- K2PtC2 (P-3m1): PET-OMAD-S (machine-learned potential) atomic volume 23.3 Å3/atom
- orthorhombic ordered CsI$_{0.5}$Br$_{0.5}$ (Pmma), 4/4 superlattice: PBEsol atomic volume 42.3 Å3/atom
- In3GaAs4 (R3m): PBE+D3(BJ) atomic volume 27.7 Å3/atom
- MoS$_2$, two-dimensional structure, 180°-twisted bilayer with S in the hollow position: rSCAN electron affinity 4.31 eV
- InSe, two-dimensional structure, bilayer, parallel stacking, Se over Se: HSE06@PBE theoretical band gap E$_g$ 1.83 eV
- tetragonal ordered ZnS$_{0.5}$Te$_{0.25}$Se$_{0.25}$ (P$\bar{4}$m2), 2/2 superlattice: Stillinger-Weber (force field) atomic volume 23.0 Å3/atom
- rhombohedral MnCoRu$_2$O$_6$ (R3), 1/1 superlattice: r2SCAN (remark: not the ground state) density of states within about 0.4 eV of the Fermi energy 0.490 states/eV per atom, spin polarisation near the Fermi level -60.22 %, largest on-site spin moment 2.701 μB
- HfSeTe, two-dimensional structure, bilayer, parallel stacking, Te over Te: vdW-DF2 theoretical band gap E$_g$ 0.31 eV
- MoSe$_2$, two-dimensional structure, 180°-twisted bilayer with Se in the hollow position: HSE06 theoretical band gap E$_g$ 1.74 eV
- Bi$_2$Te$_2$S, two-dimensional structure, 2L, θ = 180°, Te atop S: r2SCAN+rVV10 electron affinity 4.52 eV
- LuTlPI, two-dimensional structure, 2L, θ = 180°, Tl atop I: rVV10 (remark: doubtful) electron affinity 3.94 eV
- PtSe2, sheet, two layers, parallel, Se over Pt: LDA electron affinity 4.69 eV
- Sb2SSeTe, sheet: PBE+D3(BJ) a-axis length 4.039 angstrom, mean nearest-neighbour distance 2.854 angstrom, geometric thickness (center to center of the outermost atoms) 6.876 angstrom
- tetragonal SrPdPt (P$\bar{4}$m2), 2/2 superlattice: LAK (remark: doubtful: it includes the strain energy of another functional's geometry) E$_f$ -0.78 eV atom⁻¹
- monoclinic SnPtSe$_2$S$_2$ (P2/m), 4/4 superlattice: rev-vdW-DF2 atomic volume 22.4 Å3/atom
- monoclinic Hf$_2$NbNiSi$_4$ (Pm): PET-OMat-S (machine-learned potential) atomic volume 15.6 Å3/atom